In3PbBi (P2_1/m); GGA-PBEsol; mean Pb-site bond distance (CN = 12): 3.420 Å
Cu5Pb (C2/m); r²SCAN; mean Pb-site bond distance (CN = 12): 2.827 Å